r2SCAN+D4 run on In2Al3P5 (Cm), point defect Cd(Al) (site 2 of 3), 1 in every 9 substituted (remark: doubtful: it includes the strain energy of another functional's geometry) finished: energy of substitution = 2.09 eV
PET-OMat-S (machine-learned potential) run on TaB2 (P-3m1), point defect Y(Ta), 1 in every 18 substituted finished: energy of substitution = -0.45 eV
MS1 run on Rh2Ni2AsP (P4mm), Bi substituting for As, 1 in 4 (remark: doubtful: it includes the strain energy of another functional's geometry) finished: energy of substitution = 2.34 eV
DFT (r2SCAN) run on Nb6NiAu (Pm-3), point defect Pt(Ni), 1 in every 4 substituted finished: energy of substitution = -1.74 eV
DFT (r2SCAN) run on Cd2ZnTe3 (P1), point defect Se(Te) (site 6 of 6), 1 in every 12 substituted finished: energy of substitution = -0.37 eV
r2SCAN+D3(BJ) run on Cd2ZnSSe2 (Cmc21), Mg substituting for Zn, 1 in 6 (remark: doubtful: it includes the strain energy of another functional's geometry) finished: energy of substitution = -1.32 eV
DFT (LDA) run on wolframite-type ScTaO4, point defect Se(Sc), 1 in every 4 substituted (remark: doubtful: it includes the strain energy of another functional's geometry) finished: energy of substitution = 10.17 eV
DFT (LDA) run on PtAl5 (I4/mcm), point defect Co(Pt), 1 in every 4 substituted (remark: doubtful: it includes the strain energy of another functional's geometry) finished: energy of substitution = 0.94 eV
SevenNet-0 (machine-learned potential) run on Hf3Si2 (P4/mbm), point defect Lu(Hf) (4-fold site), 1 in every 24 substituted finished: energy of substitution = 0.33 eV
WC run on α-PbO2-type MgF2, point defect Bi(Mg), 1 in every 8 substituted (remark: doubtful: it includes the strain energy of another functional's geometry) finished: energy of substitution = 6.94 eV
DFT (r2SCAN) run on PdNi2Si4 (R-3m), point defect Al(Si) (9-fold site), 1 in every 16 substituted finished: energy of substitution = -0.42 eV
DFT (r2SCAN) run on Ti2NbAl9 (I4/mmm), V substituting for Ti, 1 in 8 finished: energy of substitution = 0.49 eV
DFT (PBEsol) run on Ru7B3 (P6_3mc), point defect O(B), 1 in every 12 substituted finished: energy of substitution = 1.41 eV
DFT (r2SCAN) run on InGa4As2Sb3 (R3m), point defect Ge(Sb) (site 3 of 3), 1 in every 9 substituted finished: energy of substitution = 0.71 eV
DFT (PBEsol) run on Pb2SnSe2Te (P3m1), Cu substituting for Sn, 1 in 4 (remark: doubtful) finished: energy of substitution = 1.29 eV
PET-OMat-S (machine-learned potential) run on Ba2Pd4Sn3Bi (P-4m2), point defect Mg(Sn) (4-fold site), 1 in every 9 substituted finished: energy of substitution = 0.16 eV